With HSE06, we obtain for MgAlGaHfO6 in R3, no. 146 a formation energy referenced to the R3 phases of MgGa2HfO6 and MgAl2HfO6 of 4.592 meV atom⁻¹.